First-principles data

compound & space group & system & functional & remark & result \\
\hline
underdense amorphous InGaZnO$_{4}$ of density 5.24 g/cm³ & - & O atom (bonded to 1 In and 2 Ga at 1.81 to 2.08 Å), melt-quench model no. 5, without defects & HSE06 on r²SCAN geometries & such values missed their lab check; a learned potential made the glass & quadrupole coupling C_Q of ¹⁷O 6.03 MHz \\
amorphous In-Ga oxide (In:Ga = 3:1) & - & O atom (neighbours Ga at 1.80 Å (which has 4 O), In at 2.16 Å (6 O), In at 2.18 Å (5 O); 2.98 Å from the defect) at an O vacancy (charge +2; the missing O was bonded to 2 In and 1 Ga; nearest metals In at 2.5 Å, In at 2.6 Å, Ga at 2.9 Å, Ga at 3.1 Å and In at 3.5 Å) & r2SCAN & such values missed their lab check; a learned potential made the glass & quadrupole coupling C_Q of ¹⁷O 4.83 MHz; field-gradient asymmetry η 0.67 \\
ordered In$_{0.125}$Al$_{0.875}$N & Cm & gadolinium incorporated on the indium sublattice, alloy with ordered site occupancies & DD-RSH-CAM & - & lowest stable charge 0.00 e \\
cubic BN & - & phosphorus incorporated on the nitrogen sublattice, neutral defects at 1e20 cm⁻³ & PBEsol (partly with r²SCAN force constants) + T-matrix and Boltzmann transport & the same calculation in r2SCAN missed its lab check & reduction of the lattice thermal conductivity at 300 K 39 %; added thermal resistivity at 300 K 0.74 m K/kW \\
Ni substituting for Al at the Σ5 (310)[001] symmetric tilt grain boundary in CsCl-type RuAl & - & 3.55 solute atoms per nm² & PBEsol + Landauer transport & the same calculation in r2SCAN missed its lab check on pure metals' clean boundaries; what a magnetic solute adds depends strongly on the functional; the functionals differ on the solute's moment; may not be converged; its magnetic state is unsure & specific resistance added to the clean boundary's 0.080 fΩ m²; specific resistance 2.33 fΩ m²; mean electron reflection probability 75.3 %; Landauer conductance per area 0.3236 ×10¹⁵ S/m² \\
a-In-Zn-O (cation ratio In:Zn = 1:3) & - & O atom (bonded to 3 In and 1 Zn; 2.95 Å from the defect) at an O vacancy holding two H (charge +2; as one H on metal and a hydroxyl; the missing O was bonded to 3 In and 1 Zn; nearest metals Zn at 2.1 Å, In at 2.1 Å, In at 2.2 Å, In at 2.7 Å and Zn at 2.8 Å) & HSE06 on r²SCAN geometries & such values missed their lab check; a learned potential made the glass & quadrupole coupling C_Q of ¹⁷O -4.31 MHz \\
reaction Ni(acac)2* → Ni(acac)* + acac* on Al/Ni-terminated NiAl(110) precovered with 1.8 acac per nm² & - & 1.64 nm² cell, acac: acetylacetonate & harmonic transition-state theory on RPBE//rev-vdW-DF2 & DFT didn't follow the whole path; may be too fast, as any rise to the separated fragments isn't counted & log10 of the reaction probability per collision from the gas (300 °C, if the layer doesn't block it) -22.1 \\
clean (111) surface of copper & - & reaction benzotriazole → C6H4N3* + H* (by C-H scission), in-plane cell area 0.88 nm² & r²SCAN+rVV10 & - & C-H distance at the transition state (a bond that the reaction breaks) 1.56 Å; lower bound on the transition state's imaginary frequency 996 cm-1 \\
reaction Mo(N(CH3)2)2* + H* → Mo(N(CH3)2)* + HN(CH3)2* on Si-terminated hexagonal MoSi2(10-11) & - & - & r²SCAN+rVV10//rev-vdW-DF2 & this method puts whole depositions too far uphill & reaction energy (each species adsorbed separately) -0.06 eV \\
reaction Ir(EtCp)(cod)* → Ir(cyclo[C(CHCH3)CHCHCHCH])(cod)* + H* on Al/Ir-terminated IrAl(110) & - & cod: 1,5-cyclooctadiene & optB88-vdW//rev-vdW-DF2 & this method puts whole depositions too far uphill & reaction energy (each species adsorbed separately) -1.17 eV \\
H-terminated Si(001)-(2×1) except at the reaction site & - & reaction GaCl3(g) → GaCl2* + Cl* (dissociative adsorption) at neighbouring atoms of two dimers in one row (bare Si and bare Si), in-plane supercell area 2.36 nm² & ωB97M-V//r²SCAN+rVV10 & not checked against measurements & reaction energy (from the separated reactants to the product) -3.35 eV \\
low quartz (SiO$_{2}$) & - & tin incorporated on the silicon sublattice neighboring nitrogen incorporated on the oxygen sublattice, C1-symmetric defect with net charge 0 & PBEsol at r²SCAN's lattice & - & bond length N-Si (at the defect) 1.724 Å \\